DFT results

With HISS, we obtain for a (001)-oriented Fe4Pd4Ni surface [I4/mmm, tetragonal] (thickness t = 5.4 Å) (remark: doubtful: it includes the strain energy of another functional's geometry) a surface energy γ of 1.42 J m⁻².

Calculations on a (10-10)-oriented HfOsAs surface [P-62m, hexagonal] (thickness t = 5.6 Å) with PBEsol yield an electronic DOS in a window of about ±0.2 eV centered on the Fermi energy of 0.636 states/eV per atom.

Calculations on the (11-20) surface of Ga2PSb [P3m1] (10.2 Å film) with r²SCAN+rVV10 yield an EA of 3.90 eV.

With PBEsol, we obtain for PtTe5 [P2/m, monoclinic] a ΔHf of -0.18 eV/atom.

With HISS, we obtain for the neutral Va(Zn) defect in Zr3Co2Zn [P4/mmm, tetragonal] (24 atoms per supercell) (remark: doubtful: the cells may be in different spin or electronic states, so their differences needn't come from the stated change) an electronic DOS in a window of about ±0.4 eV centered on the Fermi energy of 0.434 states/eV per atom and a total magnetic moment per cell of 6.56 Bohr magnetons.

Calculations on Nb2WSiGe [Pmc21, orthorhombic] with vdW-DF3-opt1 yield a V/N of 15.6 Å3/atom.

With vdW-DF2, we obtain for the neutral Va(Ga) defect (4-fold site) in YZn2Ga2 [P4/nmm, tetragonal] (30-atom cell, μi = μi(pure element)) (remark: doubtful: it includes the strain energy of another functional's geometry) a formation energy E_f of -0.20 eV.

With PBEsol, we obtain for Y6VO12 [R-3, rhombohedral] (remark: doubtful) an electronic DOS in a window of about ±0.4 eV centered on the Fermi energy of 0.466 states/eV per atom.

Calculations on a (11-20)-oriented RhAl3S6 surface [R-3, rhombohedral] (thickness t = 6.0 Å) with r²SCAN+D3(BJ)-ATM yield an EA of 5.57 eV.

With r2SCAN, we obtain for the Sb(P) defect (site 2 of 4) in ordered In0.25Ga0.75P0.75As0.25 [Cm, monoclinic] (site fraction 1/12) an a-axis length of 7.992 Å, a b of 15.99 Å, a cell parameter along the c axis of 5.665 Å, a mean distance between the dopant and its 4 nearest neighbours of 2.623 Å and an atomic volume change ΔΩ/Ω0 of 2.229 %.

Calculations on SnPbSeTe [I-4m2, tetragonal] with rSCAN yield an optical reflectivity at a wavelength of 589 nm of 62.58 %, a real refractive index (589 nm) of 5.225, an Im(ñ) at 589 nm of 4.135, a real refractive index (193 nm) of 1.221 and an Im(ñ) at 193 nm of 1.249.

Calculations on the neutral Va(Zr) defect in ZrTiSi [P31m, trigonal] (27-atom cell, μi = μi(pure element)) with LDA (remark: doubtful: it includes the strain energy of another functional's geometry) yield a formation energy E_f of 4.83 eV.

Calculations on the K(Ba) defect (site 2 of 2) in 6H-BaFeO3 [P63/mmc, hexagonal] (site fraction 1/6) with r2SCAN yield an a-axis length of 5.610 Å, a cell parameter along the c axis of 13.64 Å, a mean distance between the dopant and its 12 nearest neighbours of 2.834 Å and an atomic volume change ΔΩ/Ω0 of -0.714 %.

With HISS+SOC, we obtain for a (11-20)-oriented KBrF6 surface [R-3m, rhombohedral] (thickness t = 3.8 Å) a computed energy band gap of 5.67 eV.

Calculations on CsPbAs [R3m, rhombohedral] with PET-OMAD-S+D3(BJ) (machine-learned potential) (remark: without LO-TO splitting) yield a highest-frequency Γ mode without LO–TO splitting of 180 cm⁻¹.

With r²SCAN+SOC, we obtain for a (110)-oriented LaCu2SnSb surface [P4/nmm, tetragonal] (thickness t = 8.8 Å) a computed energy band gap of 0.00 eV.